Calculations on a Ca(Al)-Zn(Al) pair in corundum (Al₂O₃) (charge -1, spin 1/2, about C1 symmetry, nucleus: O with 2 Al at 1.84 to 1.90 Å, 1 Zn at 2.04 Å and 1 Ca at 2.12 Å, 2.2 Å from the atom with the most spin) with PBEsol on HSE06 geometries yield an isotropic ¹⁷O hyperfine coupling a of -52.4 MHz, an axial ¹⁷O hyperfine coupling b (A∥ = a + 2b) of -57.6 MHz, a quadrupole coupling eQVzz/h of ¹⁷O of -5.63 MHz and a net spin on the atom (in its Voronoi cell) of 0.362 electrons.
Calculations on a Si(Hf)-Zr(Hf) pair in polar orthorhombic HfO₂ in Pca2₁, orthorhombic (charge -1, spin 1/2, about C1 symmetry, nucleus: O with 1 Si at 1.71 Å and 2 Hf at 2.11 to 2.23 Å, 1.71 Å from the atom with the most spin) with PBEsol on HSE06 geometries (remark: the electron may be partly the host's own) yield an isotropic ¹⁷O hyperfine coupling a of -49.2 MHz, an axial ¹⁷O hyperfine coupling b (A∥ = a + 2b) of -7.10 MHz, a quadrupole coupling eQVzz/h of ¹⁷O of 3.06 MHz and a net spin on the atom (in its Voronoi cell) of 0.048 electrons.